(101) surface of α-cristobalite SiO2 with 4.9 Q³ silanols/nm², band of the symmetric Hf-Cl stretch of Cl bonded to Hf (mixed with the skeletal bend at Hf bonded to three Cl and three O; one mode per cell) at the reacting site after the step Ta-O-H* + HfCl4 → Ta-O-HfCl3* + HCl (earlier: TaCl5 binds at O-H and loses Cl as HCl, then H2O replaces the grafted group's Cl with OH, releasing HCl (four times)), 1.6 nm² supercell | rev-vdW-DF2 (remark: not checked against measurements; the product may have lower forms; less sure, as it couples to atoms that were held) | infrared intensity (per cell, field normal to the surface) 6.0 km/mol